DFT results

MS2 run on NbTiN2 (space group #123), -1% biaxial strain in the (100) plane finished: N(E) within ~0.2 eV of E_F = 0.427 states/eV per atom, mean magnitude of the group velocity on the Fermi surface = 8.231 10⁵ m/s
DFT-PBEsol run on MgCdTe2 (space group I-42d), +3% uniaxial strain along [001] (remark: without LO-TO splitting) finished: top zone-centre optical mode = 258 cm⁻¹
DFT-PBE run on ScPb2TaO6 (space group #44), Pmm2 order with 100% unlike pairs finished: CBM effective mass = 0.32 m_e
GW (G0W0 from PBEsol) run on ordered CdS0.5Se0.5 (space group #156) finished: theoretical band-gap energy = 1.4 eV